With r2SCAN+rVV10, we obtain for HfInNaTeSe₆ (space group C2) a density ρ of 5.56 g cm⁻³ and an energy of cohesion of 3.75 eV per atom.
Calculations on Ir₂CuO₆ (space group Cmmm) with r2SCAN (remark: the magnetic order is undecided) yield a site magnetic moment (max.) of 0.67 μB, a magnetic polarization J of 0.00 T, a Fermi-level spin polarization magnitude of 0.00 % and an energy gain of the FM state over the most stable alternative spin configuration of -6 meV per magnetic atom.
With r2SCAN+rVV10, we obtain for a (110) slab of BaGeN₂ (space group I4̄2d) a surface energy per unit area of 1.12 J/m².
With LDA, we obtain for Ti₃Sc₂Si₄ (space group Pnma) a mean formation energy of a set of vacancies of 2.55 eV.
With r2SCAN, we obtain for the (10-1) surface of Cr2VBO6 (space group P-1) a surface energy per unit area of 1.85 J/m².
With r2SCAN, we obtain for a (21̄1̄3) slab of AlCoAcLaO₆ (space group R3) (NSP calculation) a surface energy per unit area of 1.76 J/m².
Calculations on Sc2SbSe (space group R-3m) with PBEsol yield a shear modulus μ of 46 GPa and an elastic modulus of 116 GPa.
Calculations on La4Zn3Sb8 (space group I-42m) with r2SCAN+rVV10 yield a bulk modulus of 61 GPa.
With r2SCAN, we obtain for ZrGeTe (space group P4/nmm) (no spin) an E_f of -0.89 eV per atom.
With r2SCAN+rVV10, we obtain for Mg₂BaLi₂Si₂ (space group R3̄m) a density ρ of 2.72 g cm⁻³, an E_hull (compound itself excluded from the hull) of -5 meV per atom, an energy of cohesion of 3.05 eV per atom and a N(EF) of 0.07 per eV per atom.
With HSE06, we obtain for Al₄Sb₂Te₂Se (space group Cmc2₁) a theoretical minimum direct band gap of 2.53 eV and a theoretical E_gap with SO coupling of 2.22 eV.
Calculations on NbZrBa₂O₆ (space group P3̄) with HSE06 yield a theoretical minimum direct band gap of 1.98 eV.